Simulation summary

At the r2SCAN+rVV10 level, one W adatom on free-standing monolayer 1H-MoS2 with one Mo replaced by Nb (TS for passing through the sheet) (remark: the path crosses beside the opening) shows a m_Hirshfeld(W) of 0.06 μB.